## Ga2Al3AsSb4 (Cm), -1% uniaxial strain along [010]
mBJ results
direction-averaged hole mass m_h (harmonic mean): 0.199 mₑ

## Al2 Mg3 O6 (R3m)
r²SCAN results
direction-averaged hole mass m_h (harmonic mean): 2.953 mₑ
arithmetic mean of the Voigt and Reuss shear moduli: 59.79 GPa
Hill Young's modulus E_H: 160.3 GPa
elastic stiffness constant C11: 254.2 GPa
elastic stiffness constant C12: 155.9 GPa

## Cl5 Fr4 I1 K2 (P-3m1), at p = 6 GPa
SCAN+rVV10 results
direction-averaged hole mass m_h (harmonic mean): 1.161 mₑ

## Ca2 Cr1 O6 V1 (C2/m)
r²SCAN results
remark: doubtful
direction-averaged hole mass m_h (harmonic mean): 2.821 mₑ

## cubic WO3
HSE results
remark: doubtful
direction-averaged hole mass m_h (harmonic mean): 1.584 mₑ

## Al1 Cr2 In1 O8 (P-3m1)
r²SCAN results
direction-averaged hole mass m_h (harmonic mean): 1.162 mₑ

## CdMg3O4 (Pmm2)
HLE17 results
remark: doubtful
direction-averaged hole mass m_h (harmonic mean): 2.547 mₑ

## Bi1 Sc1 Se3 (P21/m)
GGA-PBEsol results
direction-averaged hole mass m_h (harmonic mean): 0.463 mₑ
arithmetic mean of the Voigt and Reuss shear moduli: 14.14 GPa
Hill Young's modulus E_H: 36.34 GPa
Poisson's ratio ν_H in the Hill approximation: 0.285
longitudinal sound velocity v_l (polycrystalline): 2.797 km/s

## F3 H1 Li4 (Pm-3m), +1.5% [111] uniaxial strain, lateral dimensions fixed
r²SCAN results
remark: doubtful: the differences between the cells may be largely numerical noise or rounding
direction-averaged hole mass m_h (harmonic mean): 2.079 mₑ

## S2 Sb1 (C2/m), +3% (001) biaxial strain
rev-vdW-DF2 results
direction-averaged hole mass m_h (harmonic mean): 0.280 mₑ
E(ε) − E(0): 12.78 meV/atom
mean in-plane stress (negative in compression): 2.898 GPa

## AsSe (P21/c), +2% uniaxial strain along [010], other dimensions held
rev-vdW-DF2 results
direction-averaged hole mass m_h (harmonic mean): 0.779 mₑ
E(ε) − E(0): 0.664 meV/atom
applied uniaxial stress (σ > 0 for tension): 0.457 GPa

## Al3 In2 N7 Sc2 (Cm), ε_[010] = -2.4%, uniaxial
r²SCAN results
direction-averaged hole mass m_h (harmonic mean): 1.160 mₑ
E(ε) − E(0): 5.171 meV/atom
applied uniaxial stress (σ > 0 for tension): -6.526 GPa

## Ga4 Mn1 O8 Zn1 (F-43m)
GGA-PBEsol results
remark: doubtful
direction-averaged hole mass m_h (harmonic mean): 3.551 mₑ

## double perovskite MgLa2GeO6, -2% (0001) biaxial strain
TASK results
remark: doubtful
direction-averaged hole mass m_h (harmonic mean): 1.700 mₑ

## Ag1 B2 Li1 S4 (I-4), under +1.12% shear between [110] and [001]
GLLB-SC results
remark: doubtful
direction-averaged hole mass m_h (harmonic mean): 1.161 mₑ

## Ge1 Mg4 Sb8 Sn3 (P1)
GGA-PBEsol results
direction-averaged hole mass m_h (harmonic mean): 0.112 mₑ